Simulation summary

Within HSE06 (relaxed in HSE06), (O2)_i in amorphous In–Ga–Zn–O (In:Ga:Zn = 1:3:2) (Fermi level at the conduction band minimum, against O2 gas) (remark: a learned potential made the glass; not checked against measurements, and a related check on crystals missed; without dispersion) is found to have a σ(E_f) across void-adjacent sites for q = 0 of 0.29 eV, a σ(E_f) across void-adjacent sites for q = -1 of 0.24 eV and a σ(E_f) across void-adjacent sites for q = -2 of 0.37 eV.